Calculated properties

We ran mBEEF on the (010) surface of Ag2HgGeS3Te (space group Cm) (12.0 Å film) and found that its calculated E_gap is 1.15 eV.
We ran r2SCAN+rVV10 on the (110) surface of CaNiIn4 (space group Cmcm) (12.7 Å film) and found that its calculated E_gap is 0.00 eV.
When the Cu3NiPt2 (100) surface (space group C2/m, monoclinic) (slab thickness = 7.8 Å) is calculated with HSE12s, the calculated E_gap is 0.00 eV.
When the (100) surface of BaScAu (space group P4/nmm) (12.0 Å film) is calculated with DFT-PBEsol, the calculated E_gap is 0.00 eV.
When Ir8Hf (space group I4/mmm, tetragonal) is calculated with r2SCAN+SOC, the calculated E_gap is 0.00 eV.
We ran optB88-vdW on Ni5Co2Fe (space group Cmmm, orthorhombic) and found that its calculated E_gap is 0.00 eV.
We ran EV93 on Cd2Li4Si2SeS5Te2 (space group P1, triclinic) and found that its calculated E_gap is 2.26 eV.
We ran DFT-PBEsol on the (010) surface of Zr3MoC2N2 (space group Cm) (6.4 Å film) and found that its calculated E_gap is 0.00 eV.
When a (110) film of CV2 (about 7 Å thick, with Cr for the outermost V) is calculated with DFT-PBEsol, the calculated E_gap is 0.00 eV.
We ran vdW-DF3-opt2 on the Ni2ScB2C (100) surface (space group I4/mmm, tetragonal) (slab thickness = 8.4 Å) and found that its calculated E_gap is 0.00 eV. In the lab, bulk Ni2ScB2C (I4/mmm) shows a band gap of 0 eV (a metal, no gap).
We ran HISS on the PdEuGe3 (100) surface (space group I4mm, tetragonal) (slab thickness = 6.6 Å) and found that its calculated E_gap is 0.00 eV.
When the Ga5CuCo4 (110) surface (space group P4/mmm, tetragonal) (slab thickness = 8.0 Å) is calculated with DFT-r2SCAN, the calculated E_gap is 0.00 eV.